{"formula": "surface reaction MoCl5_ads → MoCl4_ads + Cl_ads on Mo(321) with 7.2 × 10¹⁴ cm⁻² of preadsorbed Cl", "case": "A = 1.11 nm²", "xc": "rev-vdW-DF2", "remark": "this method missed its lab check on clean surfaces' barriers; the barrier may be too high, as the path starts above the reactants' lowest state; the layer rearranges into a higher form than its reference, and a lower one may exist; no saddle was found on the path; the clean surface's value is doubtful", "energy of the proposed path's top less that on the clean surface, both relative to the gas [eV]": 4.35}
{"formula": "the reaction RhF6* → RhF5* + F* on Si-terminated MnP-type RhSi(011) (axes b < a < c) precovered with 12.6 Si per nm²", "case": "1.58 nm² cell", "xc": "optB88-vdW//rev-vdW-DF2", "remark": "the same calculation in rev-vdW-DF2 missed its lab check on clean surfaces' barriers; the surface itself rearranges; the layer rearranges into a higher form than its reference, and a lower one may exist; the search may have missed a lower arrangement of the layer; no saddle was found on the path; the clean surface's value is doubtful; further bonds break past the saddle", "energy of the proposed path's top less that on the clean surface, both relative to the gas [eV]": -1.74}